First-principles data

Calculations on CuAl3 [P-3m1] with PBEsol yield a lattice constant a of 2.788 Å, a lattice constant c of 8.811 Å, a density of 4.045 g/cm³, a mean distance to the nearest neighbour of 2.647 Å and a shortest distance between two atoms of 2.600 Å. With PBE, we obtain for CaO a lattice constant a of 4.825 Å, a density of 3.315 g/cm³, a mean distance to the nearest neighbour of 2.413 Å and a mean distance from Ca to its 6 nearest neighbours of 2.413 Å. Experiment gives it a = 4.799 Å (lime, cubic) and a density of 3.35 g/cm³ (theoretical density). With PBE, we obtain for a lead atom occupying a bismuth lattice site (Pb_Bi) (site 2 of 2) in rhombohedral AlFeBi2O6 [R3] (1 in 6) a lattice constant a of 5.526 Å, a lattice constant c of 13.73 Å, a mean distance from the doped site to its 6 nearest neighbours of 2.568 Å and a change in volume per atom of -1.373 %. Calculations on RhAuPb4 [I422] with PBEsol yield a lattice constant a of 6.955 Å, a lattice constant c of 5.770 Å, a density of 13.43 g/cm³, a mean distance to the nearest neighbour of 2.950 Å and a shortest distance between two atoms of 2.885 Å. Calculations on substitutional molybdenum (Mo_Fe) in bcc Fe [Im-3m] (1 in 32) with LDA yield a lattice constant a of 2.770 Å, a mean distance from the doped site to its 8 nearest neighbours of 2.435 Å and a change in volume per atom of 1.623 %. Calculations on hexagonal MgLi7 [P-6m2] with PBEsol yield a lattice constant a of 6.075 Å and a lattice constant c of 5.031 Å. With PBEsol, we obtain for trigonal SrAs2O6 [P-31m] a lattice constant a of 4.902 Å and a lattice constant c of 5.436 Å. Measurements on it find a = 4.85, c = 5.41 Å (PbSb2O6 type). Calculations on rhombohedral VLiF3 [R3c] with PBEsol yield a lattice constant a of 5.143 Å, a lattice constant c of 14.01 Å, a density of 3.567 g/cm³, a mean distance to the nearest neighbour of 1.939 Å and a mean distance from V to its 6 nearest neighbours of 2.061 Å. With PBE, we obtain for Pb2SSe [Pmmn] a lattice constant a of 4.308 Å, a lattice constant b of 6.130 Å, a lattice constant c of 8.625 Å, a density of 7.662 g/cm³, a mean distance to the nearest neighbour of 3.016 Å and a shortest distance between two atoms of 2.995 Å. Calculations on a phosphorus atom occupying a tellurium lattice site (P_Te) (site 2 of 3) in monoclinic Zn4Cd2S3Te3 [Cm] (1 in 9) with r2SCAN yield a lattice constant a of 13.80 Å, a lattice constant b of 4.071 Å, a lattice constant c of 11.91 Å, a mean distance from the doped site to its 4 nearest neighbours of 2.340 Å and a change in volume per atom of -2.213 %. Calculations on a zinc atom occupying a cadmium lattice site (Zn_Cd) in rhombohedral In2CdPdLi4 [R3m] (1 in 4) with PBE yield a lattice constant a of 4.627 Å, a lattice constant c of 22.79 Å, a mean distance from the doped site to its 14 nearest neighbours of 3.022 Å and a change in volume per atom of -1.566 %. With PBEsol, we obtain for trigonal CoSe [P-3m1] a lattice constant a of 3.549 Å and a lattice constant c of 5.107 Å.